First-principles data

diamond cubic Si (space group Fd-3m), interstitial W, charge +1, spin 1/2, about C3v symmetry, nucleus: Si with 4 Si at 2.35 to 2.36 Å, 6.09 Å from the atom with the most spin, mean of 6 alike | DD-PBE0 on HSE06 geometries (remark: sensitive to the k-mesh; the isotropic part lacks core polarization) | isotropic part of the ²⁹Si hyperfine tensor -4.16 MHz | ²⁹Si dipolar hyperfine coupling T (A∥ = a_iso + 2T) -0.62 MHz
quartz (SiO2) (space group P3221, #154), Fe_i center, total spin moment of 4 μB in the +2 charge state and 3 μB in the +1 charge state | HSE (remark: the carrier changes its orbital on the way; a real capture probably passes through an excited state; one vibration describes it poorly; such barriers missed their lab check, and real ones can be far lower) | Eb (Marcus), electron capture, q = +2 1.99 eV | Marcus barrier for hole capture in charge state +1 1.46 eV
SiBr on Si-terminated C54-TiSi2(111) | rev-vdW-DF2 (remark: this method missed its lab check) | formation energy (gas-phase references: SiH4, HBr, H2) -1.09 eV
amorphous InGaZnO4 quenched at 3 K/ps, O atom (bonded to 3 In; 3.10 Å from the defect) at an O vacancy holding one H (charge -1; as H on metal; the missing O was bonded to 1 In and 2 Ga; nearest metals Ga at 1.6 Å, In at 1.6 Å, Ga at 2.2 Å, In at 3.1 Å and Ga at 3.6 Å) | r²SCAN (remark: such values missed their lab check; a learned potential made the glass; metals trap two of the electrons, and in HSE06 such forms are almost never as stable as charge +1) | C_Q(¹⁷O) 4.80 MHz | EFG asymmetry parameter η 0.43
clean tantalum (110) surface, reaction HfCl4 → HfCl2* + Cl* + Cl* (in which further bonds part too), cell footprint 1.23 nm² | optB88-vdW//r²SCAN+rVV10 (remark: r2SCAN+rVV10 missed its lab check on barriers; a higher saddle may lie on the way) | ETS relative to the separated reactants -2.76 eV | largest barrier from any local minimum along the path 0.04 eV
p(2×2) asymmetric-dimer reconstruction of clean Ge(100), C atom (in C2H6Ga; bonded to 3 H and Ga; one of 2 alike) of reacted GaMe3 (split into C2H6Ga (on Ge) and CH3 (on Ge)), coverage = 0.78/nm2 | HSE06 ΔSCF on r²SCAN+rVV10 geometries (remark: not checked against measurements; other products may be lower) | C 1s BE shift relative to C coordinated to 3 H and one Ga in trimethylgallium (TMG) vapor -0.94 eV
2L InSe in the parallel AbbA BccB structure, 1 GPa pressure applied perpendicular to the layers, first letter is the lowest site, anion sites in capitals | rev-vdW-DF2 with spin-orbit coupling (remark: not checked against measurements) | E_VBM − E_vac (top-side vacuum, k at 0.19 of Γ→K) -5.754 eV | fraction of the VBM state localized on layer 1 from the bottom 50 % | fraction of the VBM state localized on layer 2 from the bottom 50 % | conduction band minimum at Γ relative to the top vacuum level -4.886 eV | layer-resolved CBM weight (layer 1, numbered bottom to top) 47 % | layer-resolved CBM weight (layer 2, numbered bottom to top) 53 %
gallium-doped tetragonal Hf0.5Zr0.5O2 (space group P42/nmc) with Ga on 12.5% of its cation sites and compensating vacancies on 3.12% of its O sites, 0 GPa, Hf14Zr14Ga4O62 quasirandom supercell, single configuration | GGA-PBEsol (remark: the same calculation in r2SCAN+rVV10 missed its lab check; the tetragonal cell is distorted, and is tetragonal only on average) | average clamped static dielectric constant 30.4 | lowest principal static dielectric constant at constant strain 24.9 | median principal value of the static relative permittivity tensor, constant strain 30.6 | largest principal static εr at constant strain 35.5